When an atomically thin sheet of trigonal Ga2SSe (P3m1) (thickness 1 layer) is calculated with PBE+D3(BJ) (remark: doubtful), the ionization energy is 5.94 eV.

When a (010) slab of orthorhombic In3P2Sb (Imm2) (19.4-Å-thick slab) is calculated with DFT (PBEsol), the ionization energy is 4.60 eV.